Simulation summary

We ran r²SCAN on tetragonal Sr2RuNbO6 [I4/m] ((001) biaxial strain, ε = +0.8%) and found that its DOS near E_F (about ±0.2 eV) is 0.308 states/eV per atom, its spin polarization near E_F is -99.88 %, its largest local spin magnetic moment μ_spin is 0.800 Bohr magnetons, its E(ε) − E(0) is 1.512 meV per atom and its average of the two in-plane principal stresses (tension taken as positive) is 1.845 GPa. When hexagonal MoReS2Se2 [P-6m2] is calculated with PBE, the magnetization M is 0.08 Bohr magnetons per atom. When rhombohedral RhPt [R-3m] is calculated with PET-OMat-S (machine-learned potential), the atomic volume is 14.8 Å^3/atom. We ran PET-OMat-S (machine-learned potential) on rhombohedral GaAlN2 [R-3m] and found that its elastic tensor component C44 is 127.1 GPa, its ν_VRH is 0.207, its speed of sound (longitudinal, polycrystalline) is 8.587 km s⁻¹, its transverse elastic wave velocity in the polycrystal is 5.217 km s⁻¹ and its θ_D^el is 822.8 K. We ran PBE+D3(BJ) on rhombohedral Si5C3 [R3m] (P = 3 GPa) and found that its atomic volume is 11.1 Å^3/atom. When hexagonal ScVPSb [P63mc] (P = 5 GPa) is calculated with PBE, the lattice constant a is 3.576 angstrom, the lattice parameter c is 12.91 angstrom, the crystal density is 5.774 g/cm3, the average nearest-neighbor distance is 2.489 angstrom, the shortest P–neighbor distance in the first coordination shell is 2.354 angstrom and the maximum first-shell P–neighbour separation r_max is 2.520 angstrom. We ran rev-vdW-DF2 on trigonal PbSi4C4Sn [P3m1] ((0001) biaxial strain, ε = +1.6%) and found that its DOS near E_F (about ±0.2 eV) is 0.186 states/eV per atom, its E(ε) − E(0) is 7.673 meV per atom and its average of the two in-plane principal stresses (tension taken as positive) is 5.048 GPa. When LiSr3NbO6 [R-3c] is calculated with PW91, the theoretical E_g is 3.29 eV. We ran SCAN on cubic RbSrLaMoO6 [F-43m] and found that its theoretical minimum vertical band gap is 2.251 eV. When orthorhombic cadmium aluminum oxide [Cmcm] is calculated with PBEsol, the atomic volume is 9.5 Å^3/atom. When MgIr6Ga6 [P6/mmm] (at 16 GPa) is calculated with MACE-MPA-0 (machine-learned potential), the atomic volume is 15.0 Å^3/atom. We ran MS2 on a nanosheet of iron(II) chloride and found that its work function Φ is 5.56 eV.